First-principles data

formula  symmetry  method  result
ThNi2Si2  #139  r2SCAN  resistivity times mean free path along worst axis 13.9 ×10⁻¹⁶ Ω m²
SrZnIn  #187  r2SCAN  resistivity times mean free path along worst axis 27.6 ×10⁻¹⁶ Ω m²
Ba4Mg3Al  #123  r2SCAN  resistivity times mean free path along worst axis 33.7 ×10⁻¹⁶ Ω m²
Y3Ni4Ge2Si2  #71  r2SCAN  resistivity times mean free path along worst axis 35.8 ×10⁻¹⁶ Ω m²
Ba2AuGa7  #115  r2SCAN  resistivity times mean free path along worst axis 42.1 ×10⁻¹⁶ Ω m²
CrFe2Rh5  #55  r2SCAN  resistivity times mean free path along worst axis 10.3 ×10⁻¹⁶ Ω m²; spin polarisation of current -22 %
TaFeSi  #189  r2SCAN  resistivity times mean free path along worst axis 51.1 ×10⁻¹⁶ Ω m²
Ti2CuZn6  #65  r2SCAN  resistivity times mean free path along worst axis 21.5 ×10⁻¹⁶ Ω m²
Mg3ZnAl3Ge2  #189  r2SCAN  resistivity times mean free path along worst axis 21.3 ×10⁻¹⁶ Ω m²
La3Zn4Sn4  #71  r2SCAN  resistivity times mean free path along worst axis 32.2 ×10⁻¹⁶ Ω m²
Sc3Ag  Immm  r2SCAN  resistivity times mean free path along worst axis 20.8 ×10⁻¹⁶ Ω m²
KFeTc2O8  #12  r²SCAN+U  resistivity times mean free path along worst axis 432 ×10⁻¹⁶ Ω m²; spin polarisation of current -100 %
ScNiZn4  C2/m  r2SCAN  resistivity times mean free path along worst axis 17.7 ×10⁻¹⁶ Ω m²
BiCu2S3  #43  r2SCAN  resistivity times mean free path along worst axis 54.5 ×10⁻¹⁶ Ω m²
Ca4InSi3  Pmm2  r2SCAN  resistivity times mean free path along worst axis 642 ×10⁻¹⁶ Ω m²
Y3IrAu2Zn3  P-62m  r2SCAN  resistivity times mean free path along worst axis 19.9 ×10⁻¹⁶ Ω m²